Computed values

Formula  Space group  Functional  Magnetic anisotropy constant [MJ/m³]  Magnetic anisotropy energy [meV per magnetic atom]  Magnetic anisotropy field [T]  Magnetic hardness parameter  Bound on the energy product [kJ/m³]  Spin magnetisation [T]
Mn5Ga2Si  I4/mmm, #139  r2SCAN + spin-orbit coupling  1.73  0.22  5.7  1.93  116  0.76